Computed values

With HSE06, we obtain for a Si dangling bond with two Si back bonds and one O back bond near the Si(001)/HfO2 interface after S addition (0.5 Å inside the Si from interface 1, where its top (001) surface meets HfO2) (remark: one site in one model; a lower structure may be missing; the passivant also bonds to other atoms; the defect moves or rebonds away from this site; this method missed its lab check) a transition level above valence band of Si (+1/-1) of 0.29 eV.
With TASK, we obtain for an O vacancy with added 2 H near the interface of Si4O5N2 on Si(001) (0.3 Å into the amorphous Si4O5N2 from interface 1) (remark: one site in one model; one charge is only metastable; its depth differs with its charge; the same calculation in HSE06 missed its lab check) a transition level above valence band of Si (+1/0) of -1.47 eV.
With HISS, we obtain for an O vacancy near the interface of SiO2 on Si(110) (2.4 Å into the amorphous SiO2 from interface 1, at a site bonded to 2 Si) (remark: one site in one model; a metastable level in HSE06; not converged with the cell's size; the same calculation in HSE06 missed its lab check) a transition level above valence band of Si (+2/+1) of 0.60 eV.
Calculations on P on Si's site with added H near the interface of HfO2/SiO2 on Si(001) (3.1 Å into the Si from interface 1, the upper (001) face of Si against SiO2) with r²SCAN (remark: one site in one model; one charge is only metastable; the passivant doesn't stay bonded at the defect; the same calculation in HSE06 missed its lab check) yield a transition level above valence band of Si (+2/+1) of -0.03 eV, a transition level above valence band of Si (+2/0) of -0.06 eV and a transition level above valence band of Si (+1/0) of -0.09 eV.